DFT results

Calculations on Sr3N2 [R-3] with r2SCAN (remark: without LO-TO splitting) yield a highest zone-center phonon frequency of 411 cm-1.

Calculations on SrCoRhO6 [P1] with r2SCAN+U (remark: without LO-TO splitting) yield a highest zone-center phonon frequency of 684 cm-1.

Calculations on MgCdTeSe [Cc] with r2SCAN+rVV10 (remark: without LO-TO splitting) yield a highest zone-center phonon frequency of 290 cm-1.

Calculations on HfF4 [P21/c] with r2SCAN (remark: without LO-TO splitting) yield a highest zone-center phonon frequency of 664 cm-1.

With r2SCAN, we obtain for Sc2SiO5 [I41/amd] (remark: without LO-TO splitting) a highest zone-center phonon frequency of 966 cm-1.

With r2SCAN, we obtain for NaTbGeO4 [Pnma] (remark: without LO-TO splitting) a highest zone-center phonon frequency of 840 cm-1.

Calculations on BaDy2O4 [Pnma] with r2SCAN (remark: without LO-TO splitting) yield a highest zone-center phonon frequency of 579 cm-1.

Calculations on YScW2N6 [C2/c] with r2SCAN (remark: without LO-TO splitting) yield a highest zone-center phonon frequency of 1052 cm-1.

With r2SCAN, we obtain for Nd(OH)3 [P63/m] (remark: without LO-TO splitting) a highest zone-center phonon frequency of 3800 cm-1.

Calculations on K4Ru2OCl10 [I4/mmm] with r2SCAN+rVV10 (remark: without LO-TO splitting) yield a highest zone-center phonon frequency of 955 cm-1.

Calculations on Pt2Mo-type VNi2 [Immm] with r2SCAN (remark: without LO-TO splitting) yield a highest zone-center phonon frequency of 280 cm-1.

With r2SCAN, we obtain for stannite Cu2MnSnSe4 [I-42m] (remark: without LO-TO splitting) a highest zone-center phonon frequency of 225 cm-1.